Fe2P-type Pt₂Ge, magnesium-for-germanium substitution (MgGe) (site 1 of 2), Mg doping level: 16.7%
functional: HSE
mean density of states in a window of roughly ±0.4 eV centred on EF: 0.283 states/eV per atom

triclinic TiMo₃Se₃Te₅ [#1], antimony-for-selenium substitution (SbSe) (next to 1 Mo and 2 Ti), substituted fraction x = 1/6
functional: r²SCAN
mean density of states in a window of roughly ±0.4 eV centred on EF: 0.463 states/eV per atom

tetragonal CaMgSb [#139]
functional: LDA
mean density of states in a window of roughly ±0.4 eV centred on EF: 0.232 states/eV per atom

cubic MgPtSn [#216], neutral vacancy on the tin sublattice (VSn), simulation box of 24 atoms
functional: optB86b-vdW
remark: doubtful
mean density of states in a window of roughly ±0.4 eV centred on EF: 0.469 states/eV per atom

rhombohedral Zr₄InTe₈ [#166], neutral carbon interstitial (Cᵢ), simulation box of 26 atoms
functional: optB88-vdW
mean density of states in a window of roughly ±0.4 eV centred on EF: 0.323 states/eV per atom

tetragonal Ti₄N₃ [#139]
functional: GGA-PBEsol
mean density of states in a window of roughly ±0.4 eV centred on EF: 0.527 states/eV per atom

monoclinic HfZrTa₂Nb₂ [#8]
functional: GGA-PBEsol
mean density of states in a window of roughly ±0.4 eV centred on EF: 1.306 states/eV per atom
energy of mixing ΔE_mix (reference states: HfTaNb and ZrTaNb, both in space group P3m1): 0.525 meV/atom

trigonal Ta₂W₂S₇Te [#156], bismuth-for-sulfur substitution (BiS) (site 5 of 7), substituted fraction x = 1/21
functional: HSE06+D3(BJ)
mean density of states in a window of roughly ±0.4 eV centred on EF: 0.201 states/eV per atom

orthorhombic CaZn [#63], neutral carbon interstitial (Cᵢ), simulation box of 24 atoms
functional: GGA-PBEsol
mean density of states in a window of roughly ±0.4 eV centred on EF: 0.702 states/eV per atom

monoclinic Cu₄In [#15], magnesium-for-indium substitution (MgIn), substituted fraction x = 1/6
functional: HISS
mean density of states in a window of roughly ±0.4 eV centred on EF: 0.217 states/eV per atom

γ-CuTi-type TiAg, tantalum-for-titanium substitution (TaTi), substituted fraction x = 1/16
functional: r2SCAN-L
mean density of states in a window of roughly ±0.4 eV centred on EF: 0.635 states/eV per atom

HfPd6Al [P4/mmm], neutral Al vacancy, 32-atom cell
functional: GGA-PBEsol
mean density of states in a window of roughly ±0.4 eV centred on EF: 0.664 states/eV per atom

alpha-copper(II) orthovanadate, phosphorus-for-oxygen substitution (P(O)) (site 2 of 4), substituted fraction x = 1/16
functional: HSE
mean density of states in a window of roughly ±0.4 eV centred on EF: 0.002 states/eV per atom
net magnetic moment of the simulation cell (spin only): 3 μB
maximum local spin moment: 0.765 μB

Ti3Au5 [P4/mmm], Nb substituting for Ti (next to 10 Au), 8.33% Nb
functional: optPBE-vdW
mean density of states in a window of roughly ±0.4 eV centred on EF: 0.887 states/eV per atom
spin polarisation near the Fermi level: 16.15 %
net magnetic moment of the simulation cell (spin only): 6.575 μB
maximum local spin moment: 0.482 μB

tetragonal AuAg₂Sn [#123], cadmium-for-tin substitution (CdSn), substituted fraction x = 1/8
functional: GGA-PBEsol
mean density of states in a window of roughly ±0.4 eV centred on EF: 0.301 states/eV per atom

tetragonal LaPt₃Sn [#99]
functional: HSE12s
mean density of states in a window of roughly ±0.4 eV centred on EF: 0.352 states/eV per atom

tetragonal Pd₃AgCu₂ [#123], neutral hydrogen interstitial (Hᵢ), simulation box of 24 atoms
functional: GGA-PBEsol
mean density of states in a window of roughly ±0.4 eV centred on EF: 0.894 states/eV per atom

tetragonal Ta₂Pd₉Zn [#123], neutral palladium antisite on the tantalum site (PdTa), simulation box of 24 atoms
functional: GGA-PBEsol
mean density of states in a window of roughly ±0.4 eV centred on EF: 0.657 states/eV per atom

trigonal NbWSi₂C₄ [#156], boron-for-carbon substitution (BC) (next to 1 Si and 3 W), substituted fraction x = 1/16
functional: HSE
mean density of states in a window of roughly ±0.4 eV centred on EF: 0.243 states/eV per atom

TaNb2Mo3 [Cmmm]
functional: GGA-PBEsol
mean density of states in a window of roughly ±0.4 eV centred on EF: 0.741 states/eV per atom

orthorhombic Ir₂Ni₅Ga [#69]
functional: TASK
mean density of states in a window of roughly ±0.4 eV centred on EF: 1.245 states/eV per atom

rhombohedral Ti₂CGe [#166], neutral vacancy on the carbon sublattice (VC), simulation box of 28 atoms
functional: LDA
mean density of states in a window of roughly ±0.4 eV centred on EF: 0.574 states/eV per atom

Mn5Si3-type Y₅Si₃
functional: LDA
mean density of states in a window of roughly ±0.4 eV centred on EF: 0.696 states/eV per atom

trigonal RuCoPbO₆ [#149], neutral helium interstitial (Heᵢ), simulation box of 27 atoms
functional: r2SCAN-L
mean density of states in a window of roughly ±0.4 eV centred on EF: 0.425 states/eV per atom
spin polarisation near the Fermi level: 38.48 %
net magnetic moment of the simulation cell (spin only): 3.276 μB
maximum local spin moment: 0.884 μB

tetragonal LaRhGa₆ [#123], neutral vacancy on the gallium sublattice (VGa) (5-fold site), simulation box of 32 atoms
functional: r2SCAN+SOC
mean density of states in a window of roughly ±0.4 eV centred on EF: 0.354 states/eV per atom

rhombohedral SrRuO₃ (monostrontium ruthenate) [#166]
functional: MS1
mean density of states in a window of roughly ±0.4 eV centred on EF: 0.587 states/eV per atom

tetragonal Ti₂Te [#139], neutral hydrogen interstitial (Hᵢ), simulation box of 27 atoms
functional: GGA-PBEsol
mean density of states in a window of roughly ±0.4 eV centred on EF: 0.858 states/eV per atom

Ba8Pd3Cu [R-3m], neutral Pd vacancy, 24-atom cell
functional: HSE
mean density of states in a window of roughly ±0.4 eV centred on EF: 0.728 states/eV per atom

cubic Ti₃Te [#223]
functional: LDA+SOC
mean density of states in a window of roughly ±0.4 eV centred on EF: 1.400 states/eV per atom

monoclinic ScMnCo₂C [#10], neutral vacancy on the cobalt sublattice (VCo), simulation box of 30 atoms
functional: HSE
mean density of states in a window of roughly ±0.4 eV centred on EF: 0.212 states/eV per atom
spin polarisation near the Fermi level: 42.54 %
net magnetic moment of the simulation cell (spin only): 33.17 μB
maximum local spin moment: 3.170 μB

monoclinic Y₆P₅Bi [#12]
functional: HSE
mean density of states in a window of roughly ±0.4 eV centred on EF: 0.080 states/eV per atom

rhombohedral NpB₂C [#166], neutral boron antisite on the carbon site (BC), simulation box of 24 atoms
functional: HSE
mean density of states in a window of roughly ±0.4 eV centred on EF: 0.214 states/eV per atom
spin polarisation near the Fermi level: 26.10 %
net magnetic moment of the simulation cell (spin only): 19.52 μB
maximum local spin moment: 3.079 μB